Computed values

HfTiN2 (P4/nmm), (100) surface, 9.4 Å film / SCAN (remark: doubtful: it includes the strain energy of another functional's geometry) / surface energy σ: 2.7 J m-2
MnCoCTe(1 0 0) (Pmn2₁, no. 31), 7.4 Å slab / DFT-PBEsol / surface energy σ: 1.1 J m-2
TiTa2 (P-3m1), (0001) surface, 11.3 Å film / DFT-PBE (remark: doubtful: it includes the strain energy of another functional's geometry) / surface energy σ: 2.7 J m-2
Zn₄CdS₄Te(0 1 0) (R3m, no. 160), 4.0 Å slab / MACE-MPA-0 (machine-learned potential) / surface energy σ: 0.2 J m-2
silver chloride (AgCl) (P6₃mc, no. 186), (10-10) face, 3.6 Å slab / RPBE+D3 (remark: doubtful: it includes the strain energy of another functional's geometry) / surface energy σ: 0.3 J m-2
Bi₂AlGa(11-20) (P3m1, no. 156), 4.5 Å slab / DFT-PBEsol / surface energy σ: 0.4 J m-2
Ni₂GeSi(0 1 0) (P2₁/m, no. 11), 8.5 Å slab / DFT (r2SCAN) (remark: doubtful: it includes the strain energy of another functional's geometry) / surface energy σ: 1.8 J m-2
Pt2GeSi (Pmc21), (010) surface, 18.3 Å film / PET-OMAD-S (machine-learned potential) / surface energy σ: 1.9 J m-2
Hf₃CN₂(10-10) (P-3m1, no. 164), 5.5 Å slab / PET-OMat-S (machine-learned potential) / surface energy σ: 2.5 J m-2
SnSi₂CGe₂(11-20) (P3m1, no. 156), 3.8 Å slab / PBEsol+D3(BJ) (remark: doubtful: it includes the strain energy of another functional's geometry) / surface energy σ: 1.2 J m-2
CuZrTa(1 0 0) (I4mm, no. 107), 8.6 Å slab / DFT-PBEsol / surface energy σ: 2.3 J m-2
V₂Nb₃TaC₆(1 0 0) (C2/m, no. 12), 13.8 Å slab / vdW-DF-C09 (remark: doubtful: it includes the strain energy of another functional's geometry) / surface energy σ: 3.6 J m-2
Mn₂LaSi₂(1 0 1) (I4/mmm, no. 139), 11.3 Å slab / DFT-PBE / surface energy σ: 1.7 J m-2
aluminum antimonide (AlSb) (F-43m, no. 216), (1 1 0) face, 4.4 Å slab / PET-OMAD-S (machine-learned potential) / surface energy σ: 0.5 J m-2
digallium pentatelluride (Ga₂Te₅) (I4/m, no. 87), (1 0 0) face, 3.9 Å slab / DFT-PBE / surface energy σ: 0.3 J m-2
MoW(0 1 0) (Cmmm, no. 65), 11.1 Å slab / RPBE (remark: doubtful: it includes the strain energy of another functional's geometry) / surface energy σ: 2.8 J m-2
Zn₃MgO₄(11-20) (R3m, no. 160), 8.1 Å slab / DFT-PBEsol / surface energy σ: 1.1 J m-2
chalcopyrite ZnSnAs2 (I-42d), (110) surface, 8.3 Å film / WC (remark: doubtful: it includes the strain energy of another functional's geometry) / surface energy σ: 0.6 J m-2
IrTiO₄(1 0 0) (Cmmm, no. 65), 12.8 Å slab / rev-vdW-DF2+U (remark: doubtful: it includes the strain energy of another functional's geometry) / surface energy σ: 1.7 J m-2
SnGeO₄(1 0 0) (P-42₁m, no. 113), 9.2 Å slab / DFT (r2SCAN) / surface energy σ: 1.3 J m-2
TaBaS₃(10-10) (P6₃/mmc, no. 194), 5.9 Å slab / SevenNet-l3i5 (machine-learned potential) / surface energy σ: 0.2 J m-2
PtHfGe₂(1 0 0) (Pmn2₁, no. 31), 7.6 Å slab / PET-MAD-S 1.6 (machine-learned potential) / surface energy σ: 1.4 J m-2
Al2Cu (C2/m), (001) surface, 4.5 Å film / DFT-PBEsol (remark: doubtful: it includes the strain energy of another functional's geometry) / surface energy σ: 1.0 J m-2
Zr2CN (P4/mmm), (110) surface, 13.8 Å film / DFT (LDA) (remark: doubtful: it includes the strain energy of another functional's geometry) / surface energy σ: 1.8 J m-2
HfTiS4 (Pc), (010) surface, 12.4 Å film / DFT-PBE / surface energy σ: 0.7 J m-2
MgSiP2 (Pna21), (010) surface, 4.0 Å film / PET-OMAD-S (machine-learned potential) / surface energy σ: 0.7 J m-2
GeSiO₄(0 1 0) (Cmmm, no. 65), 12.3 Å slab / DFT-PBE (remark: doubtful: it includes the strain energy of another functional's geometry) / surface energy σ: 0.9 J m-2
stishovite (silica) (P4₂/mnm, no. 136), (0 0 1) face, 5.4 Å slab / SevenNet-0 (machine-learned potential) / surface energy σ: 0.7 J m-2 [measured: SiO2 (amorphous): mean surface energy 0.27 J/m² (surface enthalpy)]
alpha-Zr (P63/mmc), (0001) surface, 15.4 Å film / RPBE / surface energy σ: 1.5 J m-2 [measured: Zr (α (hcp), P63/mmc): mean surface energy 1.9 J/m²]
Ti₄ZrN₅(0 0 1) (I4/m, no. 87), 6.5 Å slab / PET-OMAD-S (machine-learned potential) / surface energy σ: 1.3 J m-2
WTa₂Si₆(0 0 1) (C222, no. 21), 6.5 Å slab / AM05 (remark: doubtful: it includes the strain energy of another functional's geometry) / surface energy σ: 2.6 J m-2
InGaPSb (R3m), (11-20) surface, 8.6 Å film / PET-OMat-S (machine-learned potential) / surface energy σ: 0.2 J m-2